Computed values

- Y4RhZn3 (P4/mmm): r2SCAN Drude plasma energy ħΩ_p 4.19 eV, rms band velocity at the Fermi level 4.62 ×10⁵ m/s, ρλ 13.6 ×10⁻¹⁶ Ω m², minimum unscreened plasma frequency 3.36 eV, largest principal plasma frequency 4.55 eV, resistivity × MFP along the best axis 11.9 ×10⁻¹⁶ Ω m²
- CuRh3La6 (No. 11): r2SCAN Drude plasma energy ħΩ_p 1.65 eV, rms band velocity at the Fermi level 2.38 ×10⁵ m/s, ρλ 47.0 ×10⁻¹⁶ Ω m², minimum unscreened plasma frequency 1.54 eV, largest principal plasma frequency 1.82 eV, resistivity × MFP along the best axis 41.9 ×10⁻¹⁶ Ω m²
- Ir3YB (No. 221): r2SCAN Drude plasma energy ħΩ_p 4.02 eV, rms band velocity at the Fermi level 4.45 ×10⁵ m/s, ρλ 13.9 ×10⁻¹⁶ Ω m²
- Sc2Mg2Cu3 (R-3m): r2SCAN Drude plasma energy ħΩ_p 3.62 eV, rms band velocity at the Fermi level 4.30 ×10⁵ m/s, ρλ 17.0 ×10⁻¹⁶ Ω m², minimum unscreened plasma frequency 3.38 eV, largest principal plasma frequency 4.07 eV, resistivity × MFP along the best axis 13.8 ×10⁻¹⁶ Ω m²